DFT results

Ag1 Cd1 Ga1 Te3 (space group Cm, #8) by r2SCAN+rVV10 → shear modulus 15 GPa, Young's modulus 40 GPa
Bi1 Cs1 Zn1 (space group P6_3/mmc, #194) by r2SCAN+rVV10 → calculated band gap 0.00 eV
Ba4CaTiNb2O12 (space group R3m) by r2SCAN with the gap of HSE06, with independent particles → film's extinction coefficient k at 193 nm 1.39, film's refractive index n at 193 nm 2.23
aluminum nitride (space group F-43m, #216) by DD-r2SCANH → calculated band gap 5.59 eV; vs experiment: band gap = 5.4 eV (zincblende, indirect)
SiO2 (space group Ibam) by r2SCAN → formation energy -3.00 eV/atom; vs experiment: SiO2 (α-quartz, P3121): formation enthalpy = -217.5 kcal/mol (rotating-bomb calorimetry)
NiAs-type scandium monotelluride, (10-11)-oriented surface by PBEsol → surface energy 0.87 J/m2
Hg3 O12 Sr1 Ti4 (space group R-3, #148) by r2SCAN → shear modulus 75 GPa, Young's modulus 195 GPa
B12 Ta1 (space group Fm-3m, #225) by r2SCAN → net magnetic moment 0.00 μB/atom
Ir2CoGa (space group I4/mmm), no spin by r2SCAN → formation energy -0.08 eV/atom
CdZnAs4 (space group P21/c) by r2SCAN → formation energy -0.19 eV/atom
beta-NaFeO2-type magnesium silicon nitride, (110)-oriented surface by r2SCAN+rVV10 (remark: may be polar) → surface energy 2.61 J/m2
Al8 Fe17 Ta7 (space group Fm-3m, #225) by r2SCAN → formation energy -0.23 eV/atom
Ru1 Sn1 Zn1 (space group Fdd2, #43) by HSE06 → calculated least direct gap 1.06 eV
Nb4BAs3 (space group P63/mmc), spin-orbit: if heavy by anisotropic Eliashberg theory in r2SCAN → superconducting temperature by anisotropic Eliashberg theory in r2SCAN, with any correction for spin-orbit coupling 0.0 K
Rb2PdSnTe4 (space group I4/mcm), temperature: 300 by r2SCAN+rVV10 → lattice thermal conductivity along c at 300 K by the Boltzmann equation in r2SCAN 1.43 W/(m K)
As1 C1 F7 O1 (space group Cm, #8) by a learned potential, harmonic, on a structure that the potential relaxed and DFT didn't → lowest optical phonon at Γ (negative if imaginary) by a learned potential 54 cm⁻¹, highest phonon at Γ without the LO shift by a learned potential 1810 cm⁻¹, lowest phonon among the waves that double the cell (negative if imaginary) by a learned potential 14 cm⁻¹, top of the phonon spectrum by a learned potential 1853 cm⁻¹